Computed values

crystal; case; theory; remark; largest displacement in the slab (as the HfF5 comes clear) [Å]
rearranged form of amorphous HfO2 with F, then modified (added HF: 6.7 per nm²); recoil ejection of HfF5 from the surface, 12.83 eV outward recoil normal to the surface applied to all of HfF5 including shared ligands, one trajectory, 2 Hf-F and 3 F-Hf bonds to the surface, Hf 1.62 Å below the highest atom, A = 1.19 nm², T = 0 K; r2SCAN molecular dynamics; "may be off, as the trajectory didn't conserve energy well; a learned potential made the glass"; 3.50